Simulation summary

rev-vdW-DF2 predicts that the CH$_{3}$C(O)$_{2}$CC(CH$_{2}$)O/Rh(211) adsorption system (remark: this method missed its lab check) has a formation energy (against CH4(g), H2O(g) and H2(g)) of 5.18 eV. hybrid DFT (HSE06) gives As incorporated on the N sublattice in sinoite (disilicon dinitride oxide) a distance from the As atom to its nearest neighbour, N (charge +2) of 2.17 Å, a displacement of the As atom from the lattice site (charge +2) of 1.45 Å, a distance from the As atom to its nearest neighbour, Si (charge +1) of 2.20 Å, a displacement of the As atom from the lattice site (charge +1) of 0.82 Å, a distance from the As atom to its nearest neighbour, Si (charge 0) of 2.20 Å and a displacement of the As atom from the lattice site (charge 0) of 1.11 Å. DFT (r2SCAN) predicts that a Zn atom (bonded to 4 O at 1.89 to 2.00 Å) in amorphous InGaZnO_x (In/Ga/Zn molar ratio 1/2/1) (melt-quench model no. 2, without defects) (remark: such values missed their lab check; a learned potential made the glass; the sign means little, as η is near 1) has a quadrupole coupling C_Q of ⁶⁷Zn of -12.0 MHz and a field-gradient asymmetry η of 0.96. ωB97M-V//ωB97X-D3(BJ) predicts that the gas-phase dissociation PPhCl2⁺ → PCl2⁺ + Ph (remark: not checked against measurements) has a dissociation energy at 0 K of 3.29 eV. r²SCAN on r²SCAN+rVV10 geometries gives one NH3 molecule in low-density amorphous SiO$_{2}$ (bottleneck geometry for a single cell: centre to nearest atom of the empty glass 2.74 Å, ring composition 8 Si and 8 O, shortest guest–glass separation H···O 2.21 Å) (remark: not checked against measurements; the glass is a bond-switching model; the top is approximate, as no saddle converged) a barrier to permeation (highest point of the easiest path through the glass, relative to the free gas) of 0.03 eV and a barrier to diffusion (highest point of the easiest path through the glass, relative to the lowest site) of 0.52 eV. r²SCAN+rVV10 gives Pt_2 on TiN(111) whose next N layer is fully replaced by NH (most stable isomer lying flat on the surface) (remark: an idealized termination) a shortest Pt-Pt distance within the cluster of 2.41 Å, a shortest distance to a surface H atom of 1.73 Å, a net Bader charge on the cluster of -0.65 e, a net Hirshfeld spin moment on the cluster of 0.0 μB and an adhesion energy against the free cluster frozen in this shape (positive if bound) of 1.82 eV. HSE06 on r²SCAN geometries predicts that an O atom (bonded to 1 In, 1 Ga and 1 Zn; 2.58 Å from the defect) at an O vacancy holding one H (charge +1; as H on metal; the missing O was bonded to 2 In and 2 Zn; nearest metals Zn at 1.8 Å, Zn at 1.8 Å, In at 2.6 Å, In at 2.7 Å and Ga at 2.8 Å) in amorphous InGaZnO$_{4}$ cooled from the melt at 270 K/ps (remark: such values missed their lab check; a learned potential made the glass; the sign means little, as η is near 1) has a quadrupole coupling C_Q of ¹⁷O of 5.62 MHz. harmonic transition-state theory on RPBE//rev-vdW-DF2 predicts that the surface reaction BHN(C(CH$_{3}$)(NCH(CH$_{3}$)$_{2}$))(CH(CH$_{3}$)$_{2}$)(ads) → BN(C(CH$_{3}$)(NCH(CH$_{3}$)$_{2}$))(CH(CH$_{3}$)$_{2}$)(ads) + H(ads) on Co(0001) has a log10 of the forward rate constant in s⁻¹ (200 °C) of 1.3, a log10 of the forward rate constant in s⁻¹ (300 °C) of 3.2, a log10 of the forward rate constant in s⁻¹ (400 °C) of 4.6 and a log10 of the backward rate constant in s⁻¹ (300 °C, per site at unit coverages) of 0.1. ωB97M-V//ωB97X-D3(BJ) predicts that gaseous Co(OAc)⁻ (quartet, rearranged, anion of: (acetato)cobalt) (remark: the doublet is spin-contaminated, so the true gap may differ much) has an electronic energy of the doublet relative to the quartet of 0.52 eV. RPBE-D3//r²SCAN+rVV10 predicts that H2O adsorbed on fluorinated anatase TiO2(001), with 4.7 terminal F per nm² (molecularly adsorbed at 0.78 per nm²) (remark: not checked against measurements; the real surface's reconstruction is left out) has an adsorption energy (negative if bound) of -0.66 eV. HSE06 ΔSCF on r²SCAN geometries gives the C interstitial adjacent to the N interstitial in elemental silicon (charge -1, atom: N with 3 Si at 1.71 to 1.78 Å, part of the defect) (remark: such values missed their lab check; one k-point can split like atoms by about 0.3 eV) a core-level N 1s binding-energy shift (relative to N on Si's site at charge -1) of -0.75 eV. rev-vdW-DF2 predicts that hexagonal carbon [P6$_{3}$/mmc, #194] (graphite-type, shear plane (0001), shear direction [1$\bar{1}$00], all other σ$_{ij}$ = 0) (remark: so low a stress is rough, and there may be a later peak) has a true shear stress (at 1.4% shear strain) of 0.06 GPa, a true shear stress (at 3.5% shear strain) of 0.14 GPa, a true shear stress (at 5.2% shear strain) of 0.19 GPa, a true shear stress (at 6.1% shear strain) of 0.20 GPa, a true shear stress (at 6.6% shear strain) of 0.21 GPa and a true shear stress (at 7% shear strain) of 0.20 GPa.